Computed values

With r2SCAN, we obtain for AgCu3Sc4(211) surface (Im-3m, cubic) a specific surface energy of 1.49 J/m2.
Calculations on Ga5IrTi (P4/mmm, tetragonal) with r2SCAN yield a shear modulus G of 40 GPa and an E of 109 GPa.